{"formula": "Si(111) with a full layer of H, one on each top Si atom", "case": "etch step (*Si)3SiF + HCl(g) → (*Si)2SiClF + *SiH (HCl breaking the Si-Si back bond), in-plane supercell area: 1.15 nm2", "xc": "transition-state theory on RPBE//r²SCAN+rVV10", "remark": "r2SCAN+rVV10 missed its lab check on barriers", "log10 r (r in s⁻¹ per free site) from the gas phase at 1 Torr, 25 °C": -31.2, "log10 r (r in s⁻¹ per free site) from the gas phase at 1 Torr, 250 °C": -16.5, "log10 r (r in s⁻¹ per free site) from the gas phase at 1 Torr, 600 °C": -8.6}
{"formula": "α-cristobalite SiO2 cut along the (101) plane and hydroxylated to 4.9 Q³ Si–OH groups per nm²", "case": "etch step (*O)3Ge(OH) + HCl(g) → (*O)3GeCl + H2O(g) (HCl replacing OH; Ge in place of the reacting Si atom), lateral cell size: 1.63 nm²", "xc": "transition-state theory on HSE06-D3(BJ)//r²SCAN+rVV10 with a CCSD(T) cluster correction", "remark": "r2SCAN+rVV10 missed its lab check on barriers", "log₁₀ of the barrier-crossing rate (s⁻¹ per free site) from the gas phase at 25 °C and 1 Torr": -6.2, "log₁₀ of the barrier-crossing rate (s⁻¹ per free site) from the gas phase at 250 °C and 1 Torr": -2.7, "log₁₀ of the barrier-crossing rate (s⁻¹ per free site) from the gas phase at 600 °C and 1 Torr": -0.7, "decadic logarithm of the barrier-crossing rate constant in s⁻¹ from the adsorbed state at 25 °C": -1.0, "decadic logarithm of the barrier-crossing rate constant in s⁻¹ from the adsorbed state at 250 °C": 4.7, "decadic logarithm of the barrier-crossing rate constant in s⁻¹ from the adsorbed state at 600 °C": 7.6}